DFT results

Task: estimate the DFT-PBEsol result for Mo₁₂IrRhNi₂ in Fm3̄ (remark: doubtful: it includes the strain energy of another functional's geometry).
Answer: energy of mixing from Mo6IrNi and Mo6RhNi in the Pm-3 structure -0.506 meV/atom